We ran AM05 on ordered Hf0.5Ti0.5TaO4 (Pm, #6) (8 GPa) and found that its calculated band gap is 0.00 eV.
When magnesium thioaluminate (Fd-3m, #227) (under biaxial strain of -0.5% in the (001) plane) is calculated with DFT (PBEsol), the density is 2.623 g/cm³, the mean distance to the nearest neighbour is 2.410 Å, the shortest distance from Al to its first shell of neighbours is 2.419 Å, the longest distance from Al to its first shell of neighbours is 2.430 Å and the strain normal to the (001) plane is 0.664 %.
We ran PET-OMat-S (machine-learned potential) on lanthanum nitride (Fm-3m, #225) (cell parameters taken from HoN) and found that its shear modulus (Hill average) is 69.62 GPa, its Young's modulus (Hill average) is 193.0 GPa, its elastic constant C11 is 518.3 GPa, its elastic constant C12 is 165.5 GPa, its elastic constant C44 is 32.98 GPa and its Poisson's ratio (Hill average) is 0.386.
We ran DFT (LDA) on Y4PSe3 (Pm-3m, #221) and found that its volume is 22.1 Å³ per atom.
When cerium vanadate (I4_1/amd, #141) (under biaxial strain of +1.6% in the (100) plane) is calculated with DFT (PBE) (remark: doubtful), the density of states within about 0.4 eV of the Fermi level is 0.765 states/eV per atom and the spin polarisation near the Fermi level is 86.64 %.
We ran HSE06@PBE on a two-dimensional structure of lead selenide and found that its calculated band gap is 1.59 eV.
When Sr2HfPbO6 (I4/m) is calculated with DFT (PBEsol), the calculated band gap is 2.63 eV.
When Ga2AlAs3 (Imm2, #44) is calculated with DFT (PBEsol) (remark: without LO-TO splitting), the highest zone-center phonon frequency is 356 cm⁻¹.
We ran rigid-ion Morse (force field) on ordered SrZr0.5Ti0.5O3 (Pmm2, #25) (6 GPa) (remark: doubtful) and found that its volume is 12.9 Å³ per atom.
When K2ZrWO6 (P4/mmm, #123) is calculated with PET-OMat-S (machine-learned potential), the elastic constant C44 is 74.56 GPa, the Poisson's ratio (Hill average) is 0.232, the longitudinal speed of sound in a polycrystal is 7.083 km/s, the transverse speed of sound in a polycrystal is 4.184 km/s and the elastic Debye temperature is 576.0 K.
We ran DFT (PBEsol) on ordered Si0.5Ge2.5N4 (Pm, #6) (+0.75% [001] uniaxial strain) and found that its volume is 12.1 Å³ per atom.
We ran DFT (r2SCAN) on CsLuTi2O6 (Amm2) (at 1.5 GPa) and found that its calculated smallest direct gap is 3.335 eV.
When PtAg3 (P2/m, #10) is calculated with rSCAN, the volume is 16.7 Å³ per atom.
We ran vdW-DF-cx on Mn4AsP3 (P-6m2) (remark: doubtful: it includes the strain energy of another functional's geometry) and found that its formation energy is -0.42 eV per atom.
We ran SevenNet-0 (machine-learned potential) on B2 MgLi and found that its bulk modulus is 28 GPa.
We ran DFT (PBEsol) on aluminum antimonide (P4/mmm, #123) and found that its density of states within about 0.2 eV of the Fermi level is 0.545 states/eV per atom and its mean Fermi velocity is 12.56 10⁵ m/s.
We ran HSE06@PBE on CsSr2AsI2 (P-6m2, #187) and found that its calculated band gap is 1.28 eV.
We ran DFT (PBEsol) on YScAl2N4 (Pmm2) (-1.5% uniaxial strain along [100]) and found that its calculated band gap is 0.67 eV.
We ran DFT (PBEsol) on ordered Sc0.75In0.25N (R-3m, #166) (+1.6% [0001] uniaxial strain) and found that its lattice constant a is 3.197 Å, its lattice constant c is 31.59 Å, its density is 5.445 g/cm³, its mean distance to the nearest neighbour is 2.254 Å, its shortest distance from Sc to its first shell of neighbours is 2.234 Å and its longest distance from Sc to its first shell of neighbours is 2.263 Å.
We ran GFN1-xTB (tight binding) on BiTe (P-3m1) (+1.6% biaxial strain in the (0001) plane) and found that its energy relative to the unstrained cell is 2.456 meV/atom and its mean in-plane stress, positive in tension is 0.785 GPa.
Experimentally, unstrained BiFeO3 (rhombohedral R3c) has a density of 8.33 g/cm³ (powder, X-ray density, XRD Rietveld). Experimentally, unstrained BiFeO3 (rhombohedral perovskite, R3c) has a = 5.581, c = 13.876 Å (powder, calcined at 800 C, multiphase sample, XRD Rietveld). We ran DFT (PBEsol) on rhombohedral bismuth ferrite (R3c, #161) (under biaxial strain of -0.75% in the (0001) plane) and found that its lattice constant a is 5.503 Å, its lattice constant c is 13.72 Å, its density is 8.657 g/cm³, its mean distance to the nearest neighbour is 2.006 Å, its shortest distance from O to its first shell of neighbours is 1.931 Å and its longest distance from O to its first shell of neighbours is 2.424 Å.
When Ni3HgC (Pm-3m, #221) is calculated with LDA (VWN), the density of states within about 0.2 eV of the Fermi level is 0.811 states/eV per atom.
When ordered Si0.25Ge0.75C (P-43m, #215) (-1% [001] uniaxial strain) is calculated with GFN1-xTB (tight binding), the mean electron effective mass is 0.52 electron masses.
We ran DFT (PBEsol) on B2 nickel monoaluminide and found that its density of states within about 0.2 eV of the Fermi level is 0.406 states/eV per atom and its mean Fermi velocity is 7.475 10⁵ m/s.
We ran DFT (r2SCAN) on ordered BaHf0.5Ti0.5O3 (Fm-3m, #225) and found that its calculated smallest direct gap is 2.848 eV.
When Ba2RuMnBi4 (I-4m2, #119) (under biaxial strain of +0.5% in the (001) plane) is calculated with MACE-MPA-0 (machine-learned potential), the energy relative to the unstrained cell is 0.205 meV/atom and the mean in-plane stress, positive in tension is 0.210 GPa.
When AuGaSSe (R3m, #160) (cell parameters taken from AuSbSSe) is calculated with optB88-vdW, the density of states within about 0.2 eV of the Fermi level is 0.377 states/eV per atom and the mean Fermi velocity is 4.408 10⁵ m/s.
When Si5Ge7 (Cm) is calculated with BLYP, the volume is 23.9 Å³ per atom.
Experimentally, unstrained Ge2Bi2Te5 (trigonal, P-3m1) has a = 4.3, c = 17.366 Å (293 K) and a density of 7.17 g/cm³ (293 K, calculated from lattice parameters). When hexagonal Ge2Bi2Te5 (under biaxial strain of -1.5% in the (0001) plane) is calculated with r2SCAN+rVV10, the lattice constant a is 4.240 Å, the lattice constant c is 17.74 Å, the density is 7.221 g/cm³, the mean distance to the nearest neighbour is 2.996 Å, the shortest distance from Ge to its first shell of neighbours is 2.962 Å and the longest distance from Ge to its first shell of neighbours is 2.983 Å.
When MoWS2Te2 (P-6m2) is calculated with PBE+D3(BJ), the volume is 20.5 Å³ per atom.
We ran DFT (PBEsol) on Ti6GaSb (P-6m2) (at 7.5 GPa) and found that its calculated band gap is 0.00 eV.
When spinel GeNi2O4 is calculated with AM05, the net magnetic moment is 0.57 μB per atom.